First-principles data

Within r²SCAN, orthorhombic Mg2VN3 (No. 36) is found to have a density ρ of 3.27 g/cm^3, a ΔE vs. competing phases of -120 meV atom⁻¹ and a cohesive energy of 4.90 eV/atom.

tetragonal BaAg2Sb2 (No. 139) was studied in r²SCAN, where its density ρ equals 7.22 g/cm^3, its ΔE vs. competing phases equals -20 meV atom⁻¹, its cohesive energy equals 3.15 eV/atom and its density of states at the Fermi energy equals 0.22 per eV per atom.

NaCl-type SrO was studied in r2SCAN+rVV10, where its density ρ equals 5.07 g/cm^3, its ΔE vs. competing phases equals -847 meV atom⁻¹ and its cohesive energy equals 5.44 eV/atom. As measured, it has a density of 5.1 g/cm³ (cubic, 298 K) and a cohesive energy of 5.2 eV per atom (atomization enthalpy at 298 K, from measured heats, thermochemical cycle).

CsRb(N3)2 (P4/nbm) was studied in r²SCAN, where its density ρ equals 3.12 g/cm^3, its ΔE vs. competing phases equals 1 meV atom⁻¹ and its cohesive energy equals 3.96 eV/atom.

Within r²SCAN, rhombohedral Mg2Rh4TlSn (No. 166) is found to have a density ρ of 10.29 g/cm^3, a ΔE vs. competing phases of -5 meV atom⁻¹, a cohesive energy of 4.32 eV/atom and a density of states at the Fermi energy of 0.18 per eV per atom.

Within PBEsol, CuSe (P4/nmm) is found to have a density ρ of 6.49 g/cm^3 and a density of states at the Fermi energy of 0.66 per eV per atom. In experiments on CuSe (P63/mmc), the density is 6 g/cm³.

Within r²SCAN, tetragonal PaAsO (No. 129) is found to have a density ρ of 10.33 g/cm^3, a ΔE vs. competing phases of 12 meV atom⁻¹, a cohesive energy of 6.46 eV/atom and a density of states at the Fermi energy of 0.22 per eV per atom.

Within r2SCAN+rVV10, orthorhombic K5NaO2Cl2 (No. 38) is found to have a density ρ of 2.18 g/cm^3, a ΔE vs. competing phases of 36 meV atom⁻¹ and a cohesive energy of 3.04 eV/atom.